Calculated properties

DFT-r2SCAN predicts that a neutral nitrogen monovacancy (v_N) (site 3 of 3) in VNb₄C₂N₃ (Amm2, No. 38) (50-atom supercell) has a mean outward shift of the defect site's first shell of neighbours of 0.035 Å and a largest shift of a host atom of 0.077 Å.
HSEsol gives the (001) surface of VAlF5 (Immm) (11.3 Å film) an electron affinity of 3.93 eV.
HSE12s predicts that Zn substituting for Si in A15 W3Si (Pm-3n) (1 in 8) has a density of states within about 0.4 eV of the Fermi level of 0.356 states/eV per atom.
DFT-PBEsol gives Ni3Si (Pm-3m) a bulk modulus of 239 GPa.
DD-RSH-CAM predicts that Rb substituting for K in K2Na2ThO4 (C2/m) (1 in 6) has a calculated widest gap near the Fermi level of 5.290 eV and a calculated gap between filled and empty levels of 5.290 eV.
HISS predicts that the (001) surface plane of calcium platinum germanide (CaPtGe) (P2₁/c, No. 14) (t_film = 10.5 Å) has a density of states within about 0.2 eV of the Fermi level of 0.368 states/eV per atom.
DFT-PBEsol gives a neutral niobium monovacancy (V_Nb) in aluminum hafnium niobium oxide (AlHfNbO₆) (P4₂nm, No. 102) (36-atom cell, chemical potentials of the pure elements) a formation energy of 16.50 eV.
PET-OMat-S (machine-learned potential) gives intermetallic Np₂Rh₂In (P4/mbm, No. 127) a volume of 20.9 Å³/atom.
AM05 gives nickel at the ruthenium position (Ni_Ru) in intermetallic RuCoCuAl (F-43m, No. 216) (sublattice concentration 1/8) a density of states within about 0.4 eV of the Fermi level of 1.102 states/eV per atom, a spin polarisation near the Fermi level of -35.92 %, a net spin moment of the cell of 11.01 μB and a largest spin moment on one atom of 1.134 μB.
DFT-r2SCAN predicts that the Li₂KAsBr₆ (10-10) surface (R-3, No. 148) (t_film = 7.7 Å) has an ionization energy of 6.65 eV.
DFT-r2SCAN predicts that Pb2Cd2S3Te (Cm) has a mean electron effective mass of 0.27 m_e.
GW (G₀W₀@r²SCAN) gives the Sn₂PbS₂Se (110) surface (Cmc2₁, No. 36) (t_film = 5.7 Å) a calculated band gap of 3.01 eV.
r²SCAN+SOC predicts that Y4AsSe3 (Pm-3m) has a density of states within about 0.4 eV of the Fermi level of 0.439 states/eV per atom.
DFT-PBEsol gives phosphorus at the oxygen position (P_O) (next to 1 Mn and 2 Ti) in titanium manganese oxide (TiMnO₄) (P2₁/c, No. 14) (sublattice concentration 1/24) (remark: doubtful: the cell isn't fully relaxed) a net spin moment of the cell of 0.999 μB and a largest spin moment on one atom of 3.123 μB.
BEEF-vdW predicts that the (010) surface plane of beryllium zinc sulfide (BeZnS₂) (Cm, No. 8) (t_film = 9.0 Å) has a calculated smallest direct gap of 3.368 eV.
DFT (LDA) gives a neutral Mg vacancy (site 1 of 3) in Mg5Rh6Bi (C2/m) (36-atom cell) a density of states within about 0.4 eV of the Fermi level of 0.517 states/eV per atom.
DFT-HSE06 gives ordered Sn₀.₅Ge₀.₂₅Si₀.₂₅ (Ama2, No. 40) a density of states within about 0.2 eV of the Fermi level of 0.040 states/eV per atom.
OFR2 predicts that niobium at the tin position (Nb_Sn) in LiNbO3-type zinc tin trioxide (25% Nb-doped) (remark: doubtful: the moment doesn't fit the electron count, so bands are partly filled on this k-mesh) has a calculated widest gap near the Fermi level of 1.915 eV and a calculated gap between filled and empty levels of 0.000 eV. Experimentally, undoped ZnSnO3 (R3c) has a band gap of 3.4 eV.
DFT-PBEsol gives intermetallic YNi₂Zn₄ (P4₂/mnm, No. 136) a volume of 14.6 Å³/atom.
DFT (LDA) gives the intermetallic TiRuCoAl (110) surface (F-43m, No. 216) (t_film = 6.3 Å) a density of states within about 0.2 eV of the Fermi level of 0.792 states/eV per atom.
DFT-HSE06 gives MgCoO3 (R-3) a net magnetic moment of 0.20 μB/atom.
DFT-r2SCAN predicts that the intermetallic TaWMo (100) surface (Fmm2, No. 42) (t_film = 6.4 Å) has a surface energy of 3.76 J/m2.
DFT-HSE06 gives the intermetallic Ti₄Ru₅Ga (110) surface (P4/mmm, No. 123) (t_film = 8.6 Å) a calculated band gap of 0.00 eV.
DFT-r2SCAN gives silicon at the arsenic position (Si_As) in NbTaCAs (P-3m1, No. 164) (sublattice concentration 1/8) a lattice constant a of 3.330 Å, a lattice constant c of 11.86 Å, a mean distance from the doped site to its 6 nearest neighbours of 2.643 Å and a change in volume per atom of -0.392 %.